DFT results

1. LaZn2 (Imma), +0.8% biaxial strain in the (001) plane: PET-OMAD-S (machine-learned potential) (remark: doubtful: it relaxed to a cell whose proportions differ from the given one's by over 8%) strain energy per atom 0.887 meV atom⁻¹, mean in-plane stress (negative in compression) 0.867 GPa
2. CoNi2GeSi2 (Pm), ε_biax = +3% in the (001) plane: PET-OMat-S (machine-learned potential) strain energy per atom 11.38 meV atom⁻¹, mean in-plane stress (negative in compression) 4.980 GPa
3. Sr3Ti2SnO9 (P4/mmm), [001] axis strained uniaxially by -2.4%: DFT (PBEsol) strain energy per atom 7.262 meV atom⁻¹, uniaxial stress σ (positive in tension) -7.871 GPa
4. Ni7Au (P4/mmm), ε_biax = -4.5% in the (001) plane: SevenNet-l3i5 (machine-learned potential) strain energy per atom 32.61 meV atom⁻¹, mean in-plane stress (negative in compression) -11.05 GPa
5. ZrNbO4 (P-4m2), ε_biax = -0.75% in the (001) plane: r2SCAN meta-GGA strain energy per atom 2.491 meV atom⁻¹, mean in-plane stress (negative in compression) -4.596 GPa
6. Li6O2ClBr (P4/mmm), +1.2% uniaxial strain along [001]: MACE-MPA-0 (machine-learned potential) strain energy per atom 0.417 meV atom⁻¹, uniaxial stress σ (positive in tension) 0.882 GPa
7. ScAlIn2O6 (R3), under biaxial strain of +2.4% in the (10-10) plane, other dimensions fixed: PET-OMAD-S (machine-learned potential) strain energy per atom 15.15 meV atom⁻¹, mean in-plane stress (negative in compression) 8.496 GPa
8. rock-salt strontium monoxide (Fm-3m), [001] axis strained uniaxially by -1%: CHGNet 0.3.0 (machine-learned potential) strain energy per atom 0.692 meV atom⁻¹, uniaxial stress σ (positive in tension) -1.310 GPa
9. GeSi3 (R3m), ε_biax = +3% in the (0001) plane: PET-MAD-S 1.6 (machine-learned potential) strain energy per atom 20.86 meV atom⁻¹, mean in-plane stress (negative in compression) 5.164 GPa
10. Sn2Ge5Si (Pm), +4.5% strain along the [100] axis, no transverse cell relaxation: GFN1-xTB (tight binding) strain energy per atom 15.24 meV atom⁻¹, uniaxial stress σ (positive in tension) 4.146 GPa
11. NiAs-type manganese monoselenide, ε_biax = -2% in the (0001) plane: PET-OMat-S (machine-learned potential) strain energy per atom 3.373 meV atom⁻¹, mean in-plane stress (negative in compression) -1.279 GPa
12. YSc4N5 (Immm), under +1.5% shear between [100] and [010]: r2SCAN meta-GGA strain energy per atom 1.387 meV atom⁻¹, shear stress τ 2.439 GPa